monoclinic C₄H₉NO₄Se (Pc, monoclinic), pressurized to 3 GPa by rVV10 -> electron effective mass 1.90 m_e
SiN2 (Pa-3), -2.4% uniaxial strain along [001] by mBEEF -> electron effective mass 0.65 m_e
BaSrZn2Cl8 (I-4) by GLLB-SC -> electron effective mass 0.51 m_e
triclinic C₄H₁₀Br₂CuN₁₀ (P1̄, triclinic), pressurized to 8 GPa by LDA (remark: doubtful) -> electron effective mass 3.26 m_e
MnGe4Se5 (Immm) by r2SCAN (remark: doubtful: the gap is so narrow that the bands may be inverted) -> electron effective mass 0.09 m_e
WMoS3Se, sheet, -1% uniaxial strain in its plane, at right angles to a shortest lattice vector by HISS -> electron effective mass 0.35 m_e
rhombohedral NbBi₂LiO₆ (R3, rhombohedral) by BEEF-vdW (remark: doubtful) -> electron effective mass 1.23 m_e
LiAuCl2 (R-3m) by r2SCAN+D3(BJ) -> electron effective mass 0.62 m_e